First-principles data

an isolated pair of neutral Li and Os atoms, lowest electronic state found, relative to the separate atoms / scalar-relativistic PBE0 (remark: not checked against measurements) / potential energy of interaction with the atoms 0.4 Å apart: 710.3 eV / potential energy of interaction with the atoms 0.45 Å apart: 508.4 eV / potential energy of interaction with the atoms 0.5 Å apart: 370.5 eV / potential energy of interaction with the atoms 0.6 Å apart: 207.0 eV
phosphorus–bromine neutral-atom pair in isolation, pair energy minus the sum of the isolated-atom energies, lowest state found / scalar-relativistic Hartree-Fock (remark: not checked against measurements) / potential energy of interaction with the atoms 1.1 Å apart: 69.27 eV / potential energy of interaction with the atoms 1.2 Å apart: 45.57 eV / potential energy of interaction with the atoms 1.3 Å apart: 29.16 eV / potential energy of interaction with the atoms 1.4 Å apart: 18.05 eV / potential energy of interaction with the atoms 1.5 Å apart: 10.65 eV / potential energy of interaction with the atoms 1.6 Å apart: 5.810 eV
zinc–platinum neutral-atom pair in isolation, pair energy minus the sum of the isolated-atom energies, lowest state found / scalar-relativistic Hartree-Fock (remark: not checked against measurements; lacks spin-orbit coupling, which matters here) / potential energy of interaction with the atoms 1 Å apart: 178.0 eV / potential energy of interaction with the atoms 1.1 Å apart: 113.3 eV / potential energy of interaction with the atoms 1.2 Å apart: 73.16 eV / potential energy of interaction with the atoms 1.3 Å apart: 47.07 eV / potential energy of interaction with the atoms 1.4 Å apart: 30.29 eV / potential energy of interaction with the atoms 1.5 Å apart: 19.11 eV
molybdenum–lanthanum neutral-atom pair in isolation, pair energy minus the sum of the isolated-atom energies, lowest state found / scalar-relativistic LDA (remark: not checked against measurements) / potential energy of interaction with the atoms 0.35 Å apart: 8819.4 eV / potential energy of interaction with the atoms 0.4 Å apart: 6070.7 eV / potential energy of interaction with the atoms 0.45 Å apart: 4365.2 eV / potential energy of interaction with the atoms 0.5 Å apart: 3226.1 eV / potential energy of interaction with the atoms 0.6 Å apart: 1824.0 eV / potential energy of interaction with the atoms 0.7 Å apart: 1048.1 eV
chlorine–iodine neutral-atom pair in isolation, pair energy minus the sum of the isolated-atom energies, lowest state found / scalar-relativistic MP2 (remark: not checked against measurements) / potential energy of interaction with the atoms 1.5 Å apart: 19.46 eV / potential energy of interaction with the atoms 1.6 Å apart: 11.31 eV / potential energy of interaction with the atoms 1.8 Å apart: 2.418 eV / potential energy of interaction with the atoms 2 Å apart: -1.172 eV / potential energy of interaction with the atoms 2.2 Å apart: -2.319 eV
ruthenium–bismuth neutral-atom pair in isolation, pair energy minus the sum of the isolated-atom energies, lowest state found / scalar-relativistic CCSD(T) (remark: not checked against measurements; lacks spin-orbit coupling, which matters here; less sure, as one determinant describes the pair poorly) / potential energy of interaction with the atoms 1.3 Å apart: 88.73 eV
manganese–arsenic neutral-atom pair in isolation, pair energy minus the sum of the isolated-atom energies, lowest state found / scalar-relativistic r2SCAN (remark: not checked against measurements) / potential energy of interaction with the atoms 0.6 Å apart: 729.9 eV / potential energy of interaction with the atoms 0.7 Å apart: 439.8 eV / potential energy of interaction with the atoms 0.8 Å apart: 270.6 eV / potential energy of interaction with the atoms 0.9 Å apart: 166.9 eV / potential energy of interaction with the atoms 1 Å apart: 103.6 eV / potential energy of interaction with the atoms 1.1 Å apart: 64.90 eV
technetium–tellurium neutral-atom pair in isolation, pair energy minus the sum of the isolated-atom energies, lowest state found / scalar-relativistic Hartree-Fock (remark: not checked against measurements) / potential energy of interaction with the atoms 1.4 Å apart: 54.73 eV / potential energy of interaction with the atoms 1.5 Å apart: 36.94 eV / potential energy of interaction with the atoms 1.6 Å apart: 24.36 eV / potential energy of interaction with the atoms 1.8 Å apart: 10.01 eV / potential energy of interaction with the atoms 2 Å apart: 3.303 eV / potential energy of interaction with the atoms 2.2 Å apart: 0.351 eV